[r²SCAN] Y2CoRhZn (Imm2): 4d orbital population per Y atom (occupied states) = 2.2, yttrium 4d band centre (filled states only, Fermi level at zero) = -2.17 eV, 3d orbital population per Co atom (occupied states) = 7.9, cobalt 3d band centre (filled states only, Fermi level at zero) = -1.78 eV, 4d orbital population per Rh atom (occupied states) = 8.5, rhodium 4d band centre (filled states only, Fermi level at zero) = -2.61 eV
[r2SCAN+rVV10] Rb7Mn12Sb12 (C2/m): 4p orbital population per Rb atom (occupied states) = 6.0, rubidium 4p band centre (filled states only, Fermi level at zero) = -12.08 eV, 3d orbital population per Mn atom (occupied states) = 5.5, manganese 3d band centre (filled states only, Fermi level at zero) = -3.36 eV, 5s orbital population per Sb atom (occupied states) = 1.7, antimony 5s band centre (filled states only, Fermi level at zero) = -9.23 eV
[r2SCAN+rVV10] CsGaSe2-mC64: 5p orbital population per Cs atom (occupied states) = 6.0, barycentre of the filled part of the Cs 5p band referenced to the valence band edge Ev = -7.89 eV, 4s orbital population per Ga atom (occupied states) = 1.0, barycentre of the filled part of the Ga 4s band referenced to the valence band edge Ev = -6.62 eV, 4p orbital population per Ga atom (occupied states) = 1.8, 4p orbital population per Se atom (occupied states) = 4.7
[r²SCAN] Ca2TiO(PO4)2 (Cc): 3d orbital population per Ti atom (occupied states) = 1.9, barycentre of the filled part of the Ti 3d band referenced to the valence band edge Ev = -3.23 eV, 3p orbital population per P atom (occupied states) = 1.0, barycentre of the filled part of the P 3p band referenced to the valence band edge Ev = -4.99 eV, 2p orbital population per O atom (occupied states) = 5.1, barycentre of the filled part of the O 2p band referenced to the valence band edge Ev = -2.62 eV
[r²SCAN] Ba4Ni3CoS8 (Amm2): 5p orbital population per Ba atom (occupied states) = 6.0, barium 5p band centre (filled states only, Fermi level at zero) = -12.92 eV, 3d orbital population per Ni atom (occupied states) = 8.6, nickel 3d band centre (filled states only, Fermi level at zero) = -2.58 eV, 3d orbital population per Co atom (occupied states) = 7.5, cobalt 3d band centre (filled states only, Fermi level at zero) = -2.79 eV
[r2SCAN+rVV10] Rb2GeCl6 (Fm-3m): 4p orbital population per Rb atom (occupied states) = 6.0, barycentre of the filled part of the Rb 4p band referenced to the valence band edge Ev = -8.46 eV, 4s orbital population per Ge atom (occupied states) = 1.1, barycentre of the filled part of the Ge 4s band referenced to the valence band edge Ev = -9.14 eV, 4p orbital population per Ge atom (occupied states) = 2.0, 3p orbital population per Cl atom (occupied states) = 5.5
[r2SCAN+rVV10] Y4Bi2SbSe (P2/m): 4d orbital population per Y atom (occupied states) = 2.0, 6s orbital population per Bi atom (occupied states) = 1.6, bismuth 6s band centre (filled states only, Fermi level at zero) = -11.34 eV, 6p orbital population per Bi atom (occupied states) = 3.9, bismuth 6p band centre (filled states only, Fermi level at zero) = -2.74 eV, 5s orbital population per Sb atom (occupied states) = 1.5
[r²SCAN] Ti5CoGa4 (P4/mmm): 3d orbital population per Ti atom (occupied states) = 3.0, titanium 3d band centre (filled states only, Fermi level at zero) = -1.61 eV, 3d orbital population per Co atom (occupied states) = 7.8, cobalt 3d band centre (filled states only, Fermi level at zero) = -2.32 eV, 4s orbital population per Ga atom (occupied states) = 1.1, gallium 4s band centre (filled states only, Fermi level at zero) = -6.97 eV
[r2SCAN+rVV10] C20H12N4NiS8 (P-1): 1s orbital population per H atom (occupied states) = 0.7, hydrogen 1s band centre (filled states only, Fermi level at zero) = -5.77 eV, 3p orbital population per S atom (occupied states) = 3.9, sulfur 3p band centre (filled states only, Fermi level at zero) = -4.46 eV
[r²SCAN] YSc2Sn (P4/mmm): 4d orbital population per Y atom (occupied states) = 2.3, yttrium 4d band centre (filled states only, Fermi level at zero) = -1.60 eV, 3d orbital population per Sc atom (occupied states) = 1.8, scandium 3d band centre (filled states only, Fermi level at zero) = -1.17 eV, 5s orbital population per Sn atom (occupied states) = 1.4, tin 5s band centre (filled states only, Fermi level at zero) = -7.78 eV
[r²SCAN] Pr2Co3Ge5 (Ibam): 4p orbital population per Ge atom (occupied states) = 2.8, germanium 4p band centre (filled states only, Fermi level at zero) = -3.26 eV
[r²SCAN] Fe3CoGa (Cm): 3d orbital population per Fe atom (occupied states) = 6.7, iron 3d band centre (filled states only, Fermi level at zero) = -2.75 eV, 3d orbital population per Co atom (occupied states) = 7.8, cobalt 3d band centre (filled states only, Fermi level at zero) = -2.63 eV, 4s orbital population per Ga atom (occupied states) = 1.3, gallium 4s band centre (filled states only, Fermi level at zero) = -7.64 eV
[r²SCAN] ScPd5Au2 (Pbam): 3d orbital population per Sc atom (occupied states) = 1.7, scandium 3d band centre (filled states only, Fermi level at zero) = -2.97 eV, 4d orbital population per Pd atom (occupied states) = 9.4, palladium 4d band centre (filled states only, Fermi level at zero) = -2.47 eV, 5d orbital population per Au atom (occupied states) = 9.7, gold 5d band centre (filled states only, Fermi level at zero) = -4.48 eV
[r²SCAN] cobalt monosilicide (P2_1/c): 3d orbital population per Co atom (occupied states) = 8.1, cobalt 3d band centre (filled states only, Fermi level at zero) = -2.56 eV, 3p orbital population per Si atom (occupied states) = 2.8, silicon 3p band centre (filled states only, Fermi level at zero) = -5.72 eV
[r²SCAN] Li3Ag(NO3)4 (R32): 4d orbital population per Ag atom (occupied states) = 9.9, barycentre of the filled part of the Ag 4d band referenced to the valence band edge Ev = -1.00 eV, 2p orbital population per N atom (occupied states) = 1.8, barycentre of the filled part of the N 2p band referenced to the valence band edge Ev = -8.44 eV, 2p orbital population per O atom (occupied states) = 4.5, barycentre of the filled part of the O 2p band referenced to the valence band edge Ev = -3.87 eV
[r2SCAN+U] Zn2CoF6 (R3): 3d orbital population per Zn atom (occupied states) = 10, barycentre of the filled part of the Zn 3d band referenced to the valence band edge Ev = -4.16 eV, 3d orbital population per Co atom (occupied states) = 7.1, barycentre of the filled part of the Co 3d band referenced to the valence band edge Ev = -2.03 eV, 2p orbital population per F atom (occupied states) = 5.8, barycentre of the filled part of the F 2p band referenced to the valence band edge Ev = -3.88 eV